{"compound": "amorphous InGaZnO4 generated with a cooling rate of 3 K/ps", "system": "O atom (bonded to 1 In, 1 Ga and 1 Zn; to 2 In, 1 Ga and 1 Zn without the defect; 3.58 Å from the defect) at interstitial H (charge -1; as a hydroxyl; nearest metals Ga at 2.4 Å, In at 2.6 Å, Ga at 2.7 Å, Ga at 2.9 Å and Zn at 3.1 Å)", "method": "DFT-r2SCAN", "remark": "not checked against measurements; a learned potential made the glass; metals trap two of the electrons, and in HSE06 such forms are almost never as stable as charge +1; without the cell's charged background, about 0.2 eV higher per unit of positive charge; with the core hole its sign may differ", "initial-state O 1s core-level binding energy shift relative to the O average in the defect-free film [eV]": -0.48, "O 1s BE shift (initial state only, same atom, defective minus pristine) [eV]": -0.86}
{"compound": "surface pair a-Si3N4 (NH2 at 4.3 nm⁻², NH at 4.3 nm⁻²) versus a-SiO2 (OH at 4.1 nm⁻²)", "system": "initial uptake of tricarbonyl(trimethylenemethane)ruthenium after the inhibitor acetic acid (100 Pa; a layer with a one-molecule gap in each cell wherever it stays), precursor gas at 10 Pa", "method": "transition-state theory on optB88-vdW//r2SCAN+rVV10 (no better than guessing on published processes)", "remark": "r2SCAN+rVV10 missed its lab check on sticking probabilities; first steps on ideal surfaces, not a film's selectivity; one patch of a glass that a learned potential made; the limits are for a further step that takes 1 s or no time; the reference surface relaxed to a lower form; the slab has a lower form; this approach missed its lab check on selectivity; uptake on Si3N4 may be too low", "lower bound on log10 of the Si3N4:SiO2 uptake-rate ratio at 150 °C": -2.5, "log10 of the Si3N4/SiO2 uptake rate ratio, upper limit, at 150 °C": -0.4}
{"compound": "superlattice of alternating rutile TiO2 and SiO2 layers in the (110) orientation", "system": "2 and 2 cation planes in turn, stress-free, space group Pma2, the ideal rutile cell's axes a ≤ b", "method": "DFT (LDA)", "remark": "not checked against measurements; functionals disagree on whether it's polar; its symmetry isn't settled; undoped rutile TiO2 comes out much too soft", "mean polar off-centring of titanium along the a axis [Å]": 0.000, "mean polar off-centring of titanium along the b axis [Å]": 0.000, "mean Ti polar displacement along the c axis [Å]": 0.007}
{"compound": "borophosphosilicate glass (BPSG) with 3 B and 2 P atoms per 14 Si atoms (Si28B6P4O75 cell)", "system": "reaction P-O + H2O → P-OH + H-O of one molecule with one P-O bond, for one 1.56 Å bond taken as typical, with O (linking 1 P and 1 Si at 147°) displaced from the attacked P (4-fold coordinated by O)", "method": "r2SCAN+rVV10", "remark": "the glass is a bond-switching model; the highest of 2 saddles; the H passes by way of another atom; a higher saddle may lie on the way", "calculated gamma-point energy gap of the simulation cell at the TS geometry [eV]": 4.99}
{"compound": "tetragonal HfO2", "system": "P_{O}", "method": "DFT-HSE06", "remark": "this charge state isn't settled", "distance between P and its nearest neighbor O in the +7 charge state [Å]": 1.65, "off-center displacement of P (charge state +7) [Å]": 1.62, "distance between P and its nearest neighbor Hf in the -1 charge state [Å]": 2.39, "off-center displacement of P (charge state -1) [Å]": 0.34}
{"compound": "bare Al(111)", "system": "surface Al atom (bonded to 9 Al, and to Zn of the adsorbate; 0.1 Å above the adsorbate-free surface's top heavy atom; one of 2 alike) beside intact adsorbed ZnEt2, coverage 0.91 per nm²", "method": "r2SCAN+rVV10", "remark": "at best metastable, as a reacted form is lower", "length of the shortest aluminum–aluminum bond [Å]": 2.79, "largest bond length d(Al–Al) [Å]": 2.92, "substrate–adsorbate bond distance d(Al–Zn) [Å]": 2.58}
{"compound": "Si(100)(2×1) with 0.5 ML OH and 0.5 ML H paired on each dimer, with OH confined to one side of the row", "system": "C atom (in a molecule with no bond to the surface; bonded to 3 H and C) of intact adsorbed acetic acid, coverage = 0.85/nm2", "method": "r2SCAN on r2SCAN+rVV10 geometries", "remark": "at best metastable, as a reacted form is lower", "Bader charge on C in the ground state [e]": -0.04, "QTAIM charge of C in the presence of the core hole, including the hole's charge [e]": -1.12, "Bader electrons gained by the adsorbate upon core-hole creation (overestimates the charge transfer)": 0.08}
{"compound": "(100)-oriented ZrN with a clean surface", "system": "etch step *NH + HCl(g) → Cl (on 1 Zr) + *NH-H (HCl splitting its H-Cl bond; once the site has reacted with 1 HCl), A = 1.36 nm² per surface cell", "method": "r2SCAN+rVV10", "remark": "not checked against measurements; a barrierless path may exist", "energy barrier from the adsorbed state [eV]": 0.41, "ETS − E_separated reactants [eV]": -0.31, "reverse activation barrier, Ea,rev [eV]": 1.98}
{"compound": "cubic-derived (Fm-3m) ZrO2 (100) film with 4 layers of metal ions and vacuum on both sides", "system": "clean slab", "method": "r2SCAN+rVV10", "remark": "not checked against measurements; the film left that phase as it relaxed, and what it became depends on the search", "average net cation charge from Bader analysis in cation layer 1 from the surface, mean of both surfaces [e]": 2.60, "average net cation charge from Bader analysis in cation layer 2 from the surface, mean of both surfaces [e]": 2.67}
{"compound": "gaseous InH2(iPr)", "method": "PBE0-D3(BJ)", "dipole moment [D]": 0.84, "HOMO energy, E_HOMO [eV]": -6.78, "calculated frontier orbital energy gap [eV]": 5.17, "zero point energy [kJ mol⁻¹]": 272.1, "S°_298 [J/(mol K)]": 357, "harmonic wavenumber of the most intense infrared absorption [cm^-1]": 1771}
{"compound": "tetragonal SrTiO3", "system": "H_{i}-V_{Sr}, q = -1", "method": "DFT-r2SCAN", "remark": "such values missed their lab check", "O 1s binding-energy shift from the defect-free crystal in the initial-state approximation (average of 2 atoms 4.5 Å from the defect center) [eV]": 0.24, "O 1s binding-energy shift from the defect-free crystal in the initial-state approximation (average of 3 atoms 4.7 Å from the defect center) [eV]": -0.10, "O 1s binding energy shift relative to defect-free bulk in the initial-state approximation (single atom 4.9 Å from the defect centre) [eV]": -0.10}
{"compound": "CH3CH2CH3* dissociation to CH3CH2CH2* + H* at the (10-11) surface of ruthenium", "method": "RPBE//rev-vdW-DF2", "remark": "not checked against measurements", "reaction energy at infinite separation of the adsorbed species [eV]": -0.07}